[DD-r2SCAN] alpha-Al2O3 in R-3c, C on O's site, net spin 1 μB at charge +1 and 2 μB at charge 0 (remark: one charge is never the lowest (negative U); a lower electronic state was found; one vibration describes it poorly; such values missed their lab check): Huang–Rhys factor S for relaxation in charge state +1 from the geometry of charge state 0 = 23, effective phonon energy ħΩ in charge state +1, along the +1/0 configuration coordinate = 78 meV, Huang–Rhys factor S for relaxation in charge state 0 from the geometry of charge state +1 = 95, effective phonon energy ħΩ in charge state 0, along the +1/0 configuration coordinate = 55 meV
[PBEsol on HSE06 geometries] ZrSiO4 in I41/amd, P on Si's site next to interstitial H, charge -1, spin 1/2, about C1 symmetry, nucleus: P with 1 H at 1.38 Å and 4 O at 1.58 to 1.71 Å, part of the defect, 3.83 Å from the atom with the most spin (remark: this charge is never the stable one; the isotropic part lacks core polarization; in a test radical the isotropic part was over 25% off the all-electron value): isotropic ³¹P hyperfine coupling constant = 14.0 MHz, dipolar ³¹P hyperfine coupling T (A∥ = A_iso + 2T) = 4.15 MHz